[r2SCAN] ordered Na0.5Li1.5HgO2 (space group C222), (101) facet: surface energy = 0.30 J m-2
[r2SCAN] LiBa2Al(BF4)2F6 (space group R3), (10-11) facet: surface energy = 0.41 J m-2
[r2SCAN] Ni4Pd3Cu (space group P4mm), (112) facet: surface energy = 1.67 J m-2
[r2SCAN+rVV10] Fr3NaPt2BiSb3 (space group Pm), (001) surface: surface energy = 0.24 J m-2
[r2SCAN] C11b NbSi2 (space group I4/mmm), (103) facet: surface energy = 1.82 J m-2
[r2SCAN] LuFe4Si2 (space group Pnnm), (120) facet: surface energy = 2.14 J m-2
[r2SCAN] EuHfF7 (space group P2_1), (001) facet: surface energy = 0.31 J m-2
[r2SCAN] NaCaY2Mn2Zr2O12 (space group Cc), (22-3) facet (remark: may be polar): surface energy = 1.29 J m-2
[r2SCAN+rVV10] SbB3O6 (space group C2), (11-1) facet: surface energy = 0.87 J m-2
[r2SCAN] Fe4Co4C (space group I4/mmm), (110) facet: surface energy = 2.16 J m-2
[r2SCAN+rVV10] Mg4Si2O7(OH)2·H2O (space group Cm), (001) facet: surface energy = 0.74 J m-2
[r2SCAN] YNi2 (space group P6_3/mmc), (0001) facet, spin-restricted (remark: perhaps lowered by a distortion): surface energy = 1.50 J m-2
[r2SCAN] Nb6Mn6ZnGaSi4 (space group C2/m), (310) facet: surface energy = 2.33 J m-2
[r2SCAN] SmMo2Fe10 (space group Immm), (101) surface: surface energy = 2.26 J m-2
[r2SCAN] Na2Se2O7 (space group P-1), (110) facet: surface energy = 0.23 J m-2
[r2SCAN] MgB12H9 (space group C2/m), (20-1) facet: surface energy = 0.79 J m-2
[r2SCAN+rVV10] LiTlBr4 (space group P21/c), (111) surface: surface energy = 0.19 J m-2
[r2SCAN] Ba4HfIr2O12 (space group R-3m), (0001) surface: surface energy = 0.48 J m-2
[r2SCAN] La2Tc3O9 (space group P-3c1), (01-12) surface: surface energy = 1.33 J m-2
[r2SCAN+rVV10] ordered CdSb0.5As0.5 (space group Pca2_1), (001) facet: surface energy = 0.55 J m-2
[r2SCAN] bcc Fe, (321) facet: surface energy = 2.61 J m-2; vs expt.: Fe (Im-3m): mean surface energy = 1.95 J/m²
[r2SCAN] LiTaMnH6 (space group F-43m), (110) facet: surface energy = 0.70 J m-2
[r2SCAN] MgZnGa2AlAs3S2 (space group R3m), (11-26) facet (remark: may be polar): surface energy = 0.92 J m-2
[PBEsol] Mg2Pd2H (space group Cmce), (221) facet: surface energy = 1.12 J m-2
[r2SCAN] MgScAlO4 (space group R3m), (11-23) facet: surface energy = 1.69 J m-2
[r2SCAN+U] orthoferrite TmFeO3, (100) facet: surface energy = 1.45 J m-2
[r2SCAN] Co8B (space group Fm-3m), (111) facet: surface energy = 2.35 J m-2
[r2SCAN] Fe5BeB2 (space group I4/mcm), (103) facet: surface energy = 2.87 J m-2
[r2SCAN] AuI (space group P4_2/ncm), (001) facet: surface energy = 0.04 J m-2
[r2SCAN] FeSi2 (space group Pnma), (301) facet, spin-restricted (remark: may be polar): surface energy = 2.00 J m-2
[r2SCAN] V5O12 (space group I-4), (100) facet: surface energy = 0.43 J m-2
[r2SCAN+rVV10] bobierrite (Mg3(PO4)2·8H2O), (010) facet: surface energy = 0.28 J m-2